crystal & space group & case & theory & remark & result \\
\hline
dissociation of adsorbed AlH(CH₃) into adsorbed Al(CH₃) and H on the Al/Sc-terminated Al₃Sc(111) surface & - & - & r²SCAN+rVV10//rev-vdW-DF2 & this method puts whole depositions too far uphill & ΔrE for separately adsorbed species -0.17 eV \\
Pca2_1 HfO₂:Si with 3.12% Si on the cation sublattice and 3.12% uncompensated O vacancies on the O sublattice & - & unstressed, one Hf₃₁SiO₆₂ SQS, +P to −P along the lowest unconstrained path located, 32 f.u. switched & r²SCAN+rVV10 & not checked against measurements; the saddle is unconfirmed; a path that begins at a vacancy wasn't tried & ferroelectric switching barrier 47.2 meV per formula unit \\
vacuum-separated ZrO₂ (011) slab containing 8 cation planes and constructed from the non-centrosymmetric orthorhombic structure (space group Pca2_1) & - & polar axis along c, 1×2 cell, F⁻ adsorption on the positive face and F-for-O substitution on the negative face, 3 of each per 76 Å² cell & r²SCAN on r²SCAN+rVV10 geometries & not checked against measurements & bulk energy of the parent phase with respect to monoclinic P21/c bulk 50.0 meV per cation \\
a-InGaZnO (In:Ga:Zn = 4:1:1) & - & Zn atom (bonded to 4 O; to 5 O without the defect; 3.53 Å from the defect) at interstitial H (charge -1; as a hydroxyl; nearest metals Ga at 2.5 Å, In at 2.6 Å, In at 2.7 Å, Ga at 2.8 Å and In at 3.1 Å) & HSE06 on r²SCAN geometries & such values missed their lab check; a learned potential made the glass; metals trap two of the electrons, and in HSE06 such forms are almost never as stable as charge +1; includes a lasting rearrangement of the glass & C_Q (e²qQ/h) of ⁶⁷Zn -31.5 MHz \\
diamond cubic elemental silicon & Fd3̄m, #227 & Zn_Si–Zn_Si, charge 0, spin 1, about D3d symmetry, nucleus: Si with 4 Si at 2.35 to 2.36 Å, 3.8 Å from the atom with the most spin, mean of 12 alike & hybrid DFT (HSE06) & the ground state is unsure; probably depends on the cell's size; the isotropic part lacks core polarization & weakest principal silicon-29 hyperfine coupling -0.49 MHz; ²⁹Si A-tensor principal component of second-largest magnitude -0.58 MHz; ²⁹Si A-tensor eigenvalue of greatest magnitude -4.86 MHz \\
the aqueous cleavage of the B-O bond of [B(OH)3-OH]⁻ by H2O2 (keeping its O-O bond) & - & 3 further explicit waters, etchant at 1 mol/L, dissociative path & r²SCAN-D4/SMD//B3LYP-D4 & this method missed its lab check & Gibbs free energy barrier at 25 °C (largest rise from the reactants or any preceding minimum) 38.2 kJ mol⁻¹; log10 of the per-bond transition state theory rate in s⁻¹ at 25 °C in 1 M etchant 6.1 \\
gas-phase dissociative electron attachment e⁻ + WCp2H2 → WCpH2⁻ + Cp & - & - & PBE0-D3(BJ)//ωB97X-D3(BJ) & not checked against measurements & thermochemical threshold at 0 K 4.64 eV \\
α-cristobalite SiO2(101) with 4.9 single silanols per nm² & - & etch step (*CH2)SiF2(CH3) + HF(g) + NH3(g) → *CH3 + NH3(g) + SiF3(CH3)(g) (HF breaking the last Si-C back bond, with NH3 as the proton's relay), 1.63 nm² cell & rev-vdW-DF2//r²SCAN+rVV10 & r2SCAN+rVV10 missed its lab check on barriers; a higher saddle may lie on the way; the saddle covers only a later part of the step & transition-state energy relative to the separated reactants 0.04 eV \\